HfVS₃Te (No. 156), +3% (0001) biaxial strain by DFT (r2SCAN) → calculated energy band gap 0.00 eV